Simulation summary

We ran r2SCAN on the (01-15) surface of GeSe (R3m) and found that its surface energy σ is 0.18 J m-2.
When the (100) surface plane of CaTa3ON5 (P1, #1) is calculated with r2SCAN (remark: may be polar), the surface energy σ is 1.71 J m-2.
We ran r2SCAN on the (111) surface of TiNbO4 (P21212) and found that its surface energy σ is 1.06 J m-2.
We ran r2SCAN on the (101) surface plane of Ca2ReC2 (Pnma, #62) and found that its surface energy σ is 1.16 J m-2.